DFT results

A Ga atom (bonded to 4 O; 2.91 Å from the defect) at an O vacancy holding two H (charge 0; as two H on metals; the missing O was bonded to 2 In and 1 Ga; nearest metals Ga at 1.9 Å, In at 2.0 Å, In at 2.5 Å, Zn at 3.1 Å and Ga at 3.4 Å) in amorphous InGaZnO<sub>4</sub> cooled from the melt at 3 K/ps was studied in LAK on r2SCAN geometries (remark: such values missed their lab check; a learned potential made the glass; the sign means little, as η is near 1), where its C_Q(⁷¹Ga) equals 24.0 MHz.